We ran SOGGA on Hf2TiSnTe5S3 in Pm (remark: doubtful: it includes the strain energy of another functional's geometry) and found that its alloy formation enthalpy from the P2/m parent compounds Hf2TiSnS8 and Hf2TiSnTe8 is 25.82 meV/atom.
We ran SevenNet-l3i5 (machine-learned potential) on Hf2TiSnTe6S2 in P2/m (remark: doubtful: it includes the strain energy of another functional's geometry) and found that its alloy formation enthalpy from the P2/m parent compounds Hf2TiSnS8 and Hf2TiSnTe8 is -0.888 meV/atom.